Task: estimate the optB88-vdW//rev-vdW-DF2 result for adsorbed CHC on Mo(110) with preadsorbed O at 14.3 atoms/nm² (1.12 nm² cell) (remark: the same calculation in rev-vdW-DF2 missed its lab check on clean surfaces; the surface itself rearranges; the layer rearranges into a higher form than its reference, and a lower one may exist; the search may have missed a lower arrangement of the layer).
Answer: formation energy ΔE_f with respect to gaseous CH4 and H2 5.25 eV and ΔE_ads relative to the clean surface (positive = weaker adsorption) 4.14 eV

Task: estimate the HSE06 (relaxed in HSE06) result for an interstitial O2 molecule in amorphous In-Ga-Zn oxide (In:Ga:Zn = 3:1:1) (at a site beside a void where it rests at charge 0 as a triplet O2 molecule, with O bonded to no metal, and O bonded to no metal, Fermi level at the conduction band minimum, against O2 gas) (remark: a learned potential made the glass; not checked against measurements, and a related check on crystals missed; without dispersion; one site in one model).
Answer: E^f (q = 0) 1.08 eV, E^f (q = -1) 0.36 eV and E^f (q = -2) 0.22 eV